Calculated properties

| compound | system | functional | remark | energy relative to the C2/m (form 1) structure [meV/atom] |
|---|---|---|---|---|
| alpha-gold monoselenide | relaxed from C2/m polymorph 2 | r²SCAN+rVV10 | doubtful: it includes the strain energy of another functional's geometry | -4.08 |